Sn₄MoBa₁₂P₁₁ in P1, #1; r2SCANh; calculated band gap 0.78 eV
Ir8Zn4GaSi3 in P4/mmm; r2SCAN; atomic volume 13.4 Å³ per atom
SnOs₂Sc₄BaGe in P4/nmm, #129, (001) slab; r2SCAN; vacuum work function 1.98 eV
WZrTeO₈ in P1, #1; r2SCAN; rigidity modulus 79 GPa; tensile modulus 189 GPa